At the RPBE//r2SCAN+rVV10 level, the ligand transfer F* + SiCl4 → Cl* + SiFCl3, which hands Cl to a top Al atom (originally bonded to 3 O and 3 F; already with 1 Cl in place of as many F) on fluorinated α-Al2O3(0001), with 15.3 F per nm² (1.37 nm² cell) (remark: not checked against measurements; a surface atom is also pulled from its site) shows a ΔE from separated reactants to adsorbed products, prior to desorption of 1.03 eV.